According to LDA, the Al2GaIn2As5 (010) surface in Cm (slab thickness = 8.3 Å) (remark: doubtful: it includes the strain energy of another functional's geometry) has a surface energy σ of 0.74 J m-2. According to LDA+U, the (001) surface of SrCuO2 in Cmcm (8.0 Å film) (remark: doubtful: it includes the strain energy of another functional's geometry) has a surface energy σ of 1.00 J m-2. At the PBEsol level, the orthorhombic NiTiSi (010) surface in Pnma (slab thickness = 5.4 Å) shows a surface energy σ of 2.81 J m-2. At the PBE level, the (10-10) face of dihafnium sulfide (Hf2S) in P63/mmc (slab thickness = 8.8 Å) shows a surface energy σ of 2.04 J m-2. According to PET-OMat-S (machine-learned potential), the (11-20) surface of hexagonal antiperovskite Ba3NSb in P63/mmc (7.6 Å film) has a surface energy σ of 0.31 J m-2. According to PBEsol+D3, the CdSe2O5 (001) surface in C2/c (slab thickness = 7.8 Å) (remark: doubtful: it includes the strain energy of another functional's geometry) has a surface energy σ of 0.44 J m-2. At the r2SCAN+D4 level, the Cd2MgTe3 (11-20) surface in P3m1 (slab thickness = 4.7 Å) (remark: doubtful: it includes the strain energy of another functional's geometry) shows a surface energy σ of 0.32 J m-2. According to rev-vdW-DF2, the fluorite-type CuAl2 (110) surface in Fm-3m (slab thickness = 6.1 Å) (remark: doubtful: it includes the strain energy of another functional's geometry) has a surface energy σ of 1.42 J m-2.